amorphous HfO2 with 6.7 OH/nm², reaction O-[C3H7Cl2Si]* + HfCp(NMe2)3 → O-Hf(C5H5)(NMe2)2* + [C3H7Cl2Si]NMe2 (HfCp(NMe2)3 = (cyclopentadienyl)tris(dimethylamido)hafnium) at a full inhibitor layer of trichloro(propyl)silane (bound by Si(nPr)Cl3 + H* → SiC3H7Cl2* + HCl; 2.5 per nm²), cell footprint 1.19 nm², gas pressure set to 10 Pa | transition-state theory on HSE06-D3(BJ)//r2SCAN+rVV10 (remark: not checked against measurements; from a constrained structure, not a true saddle; one patch of a glass that a learned potential made; the final products' energy is unknown; with estimated vibrations) | log10 of the site-normalised net rate (s⁻¹) at 150 °C, parallel reactions not considered: -42.9 | log10 of the site-normalised net rate (s⁻¹) at 250 °C, parallel reactions not considered: -36.1 | log10 of the site-normalised net rate (s⁻¹) at 350 °C, parallel reactions not considered: -31.5
a-Si3N4 with an areal density of 4.3 per nm² for NH2 and 4.3 per nm² for NH, reaction N-H* + AlMe3 → N-AlMe2* + CH4 (AlMe3 = trimethylaluminium), cell footprint 1.16 nm², gas pressure set to 10 Pa | transition-state theory on HSE06-D3(BJ)//r2SCAN+rVV10 (remark: r2SCAN+rVV10 missed its lab check on sticking probabilities; its edge-sharing tetrahedra may be unusually reactive; one patch of a glass that a learned potential made; the slab has a lower form) | log10 of the site-normalised net rate (s⁻¹) at 150 °C, parallel reactions not considered: 0.7 | log10 of the site-normalised net rate (s⁻¹) at 250 °C, parallel reactions not considered: 2.9 | log10 of the site-normalised net rate (s⁻¹) at 350 °C, parallel reactions not considered: 3.4 | log10 of the site-normalised net rate (s⁻¹) at 450 °C, parallel reactions not considered: 2.7
amorphous SiO2 with 4.1 OH/nm², reaction [C2H3O2]* + Zr(NMe2)4 → NMe2* + [C2H3O2]Zr(NMe2)3 (Zr(NMe2)4 = tetrakis(dimethylamido)zirconium) at a full inhibitor layer of acetic acid (bound by AcOH + OH* → C2H3O2* + H2O; 3.4 per nm²), less one molecule per cell,, cell footprint 1.45 nm², gas pressure set to 10 Pa | transition-state theory on optB88-vdW//r2SCAN+rVV10 (remark: not checked against measurements; an unconfirmed saddle; one patch of a glass that a learned potential made; the slab has a lower form; with estimated vibrations) | log10 of the site-normalised net rate (s⁻¹) at 150 °C, parallel reactions not considered: 4.0 | log10 of the site-normalised net rate (s⁻¹) at 250 °C, parallel reactions not considered: 2.7 | log10 of the site-normalised net rate (s⁻¹) at 350 °C, parallel reactions not considered: 1.4
amorphous Al2O3 with 7.2 OH per nm², reaction [C6H6N]* + Mo(C6H6)2 → [C6H6N]Mo(C6H6)* + C6H6 at a full inhibitor layer of aniline (bound by aniline + OH* → C6H6N* + H2O; 4.5 per nm²), 1.11 nm² cell, gas at 10 Pa | transition-state theory on rev-vdW-DF2//r2SCAN+rVV10 (remark: not checked against measurements; a higher saddle may lie on the way; a structure isn't fully relaxed; from a constrained structure, not a true saddle; one patch of a glass that a learned potential made; the slab has a lower form; with estimated vibrations) | log10 of the site-normalised net rate (s⁻¹) at 150 °C, parallel reactions not considered: -60.1 | log10 of the site-normalised net rate (s⁻¹) at 250 °C, parallel reactions not considered: -48.4 | log10 of the site-normalised net rate (s⁻¹) at 350 °C, parallel reactions not considered: -40.5
bare Ru(0001), reaction Hf(NEtMe)4 → C12H31HfN4* + H* (by C-H scission; Hf(NEtMe)4 = tetrakis(ethylmethylamido)hafnium) at a full inhibitor layer of trimethoxy(propyl)silane (bound by Si(nPr)(OMe)3 → SiC6H15O3* + ½ H2; 1.9 per nm²), less one molecule per cell,, 1.57 nm² cell, gas at 10 Pa | transition-state theory on rev-vdW-DF2//r2SCAN+rVV10 (remark: not checked against measurements; assumes that the H is carried off; with estimated vibrations) | log10 of the site-normalised net rate (s⁻¹) at 150 °C, parallel reactions not considered: 1.6 | log10 of the site-normalised net rate (s⁻¹) at 250 °C, parallel reactions not considered: 0.3 | log10 of the site-normalised net rate (s⁻¹) at 350 °C, parallel reactions not considered: -0.8
clean W(110) surface, reaction MoO2Cl2 → MoCl* + O* + O* + Cl* (in which further bonds part too), cell footprint 1.13 nm², gas pressure set to 10 Pa | transition-state theory on rev-vdW-DF2//r2SCAN+rVV10 (remark: this method missed its lab check on sticking probabilities; a higher saddle may lie on the way; a lower path may exist; other bonds change too; the adsorbed molecule has a nearly broken bond; with estimated vibrations) | log10 of the site-normalised net rate (s⁻¹) at 150 °C, parallel reactions not considered: 4.3 | log10 of the site-normalised net rate (s⁻¹) at 250 °C, parallel reactions not considered: 4.2 | log10 of the site-normalised net rate (s⁻¹) at 350 °C, parallel reactions not considered: 4.2 | log10 of the site-normalised net rate (s⁻¹) at 450 °C, parallel reactions not considered: 4.1